First-principles data

Calculations on F₃Nb₂O₃ (C2/c, No. 15) with r2SCAN+rVV10 yield a maximum plasma frequency over all directions of 3.52 eV.